DFT results

Formula & Case & Functional & ⟨r(Ge–O_carboxyl)⟩ [Å] & Ge–N(ligand amine) distance (mean) [Å] & Mean Ge–O(hydroxo) distance [Å] & Number of H-bonds donated to outer-shell waters & Number of hydrogen bonds donated to the solute by outer-shell water molecules \\
\hline
[Ge(C$_{2}$H$_{4}$NO$_{2}$)$_{2}$(OH)$_{3}$]⁻(aq) & octahedral, singlet, ligand bound by 2 amine N and 1 carboxyl O; ligand, in any protonation state: glycinate & B3LYP-D4/C-PCM with 12 explicit outer waters & 1.974 & 2.070 & 1.868 & 3 & 9 \\